## Zr4Ti (Ibam)
r2SCAN meta-GGA results
reflectance at a wavelength of 450 nm: 57 %
reflectance at a wavelength of 550 nm: 58 %
reflectance at a wavelength of 633 nm: 57 %
reflectance at a wavelength of 650 nm: 58 %

## CrN (Immm)
r2SCAN meta-GGA results
hole effective mass along [100]: 0.81 m0
mh* along b: 0.81 m0
m*h,∥c: 2.5 m0

## K₂Ti(O₂)F₄·H₂O (P2₁/c)
r2SCAN meta-GGA results
formation energy: -2.5 eV per atom

## In₃Pt₂Ba₃ (Cmcm)
r2SCAN meta-GGA results
Ba-5d N(EF) per eV per Ba atom: 0.58
Pt-5d N(EF) per eV per Pt atom: 0.25
In-5s N(EF) per eV per In atom: 0.048
In-5p N(EF) per eV per In atom: 0.79

## ZnBaAs₂ (I4/mmm)
r2SCAN+rVV10 results
Ba-5d N(EF) per eV per Ba atom: 0.19
Zn-3d N(EF) per eV per Zn atom: 0.001
As-4s N(EF) per eV per As atom: 0.002
As-4p N(EF) per eV per As atom: 0.15

## SnCr₂RbO₈ (C2/m)
r2SCAN+U results
5p orbital population per Sn atom (occupied states): 0.8
barycentre of the filled part of the Sn 5p band referenced to the Fermi energy: -6.60 eV
2p orbital population per O atom (occupied states): 4.8
barycentre of the filled part of the O 2p band referenced to the Fermi energy: -4.46 eV

## MgIrZnSi (P-3m1)
r2SCAN meta-GGA results
interband imaginary permittivity ε″ at 3 eV: 12
interband imaginary permittivity ε″ at 5 eV: 11

## K3LiCr2Cl9 (P-3m1)
r2SCAN+U results
nearest-neighbour Cr–Cl distance: 2.37 Å
nearest-neighbour Li–Cl distance: 2.53 Å
nearest-neighbour K–Cl distance: 3.41 Å